| compound | case | theory | remark | migration volume (positive if pressure raises the barrier) [Å^3] | strain derivative of the migration barrier for biaxial strain in the (001) plane (tensile positive) [meV/%] | change in migration barrier per unit tensile strain, uniaxial stress along [100] [meV/%] |
|---|---|---|---|---|---|---|
| ferroelectric orthorhombic hafnium(IV) oxide | $\mathrm{V_{O}}$-mediated $\mathrm{C_{O}}$ diffusion, path: the lowest for long-range travel along one line, charge -2 | DFT (PBEsol) | a rival form or path lies close; not checked against measurements | 1.8 | -206 | -44 |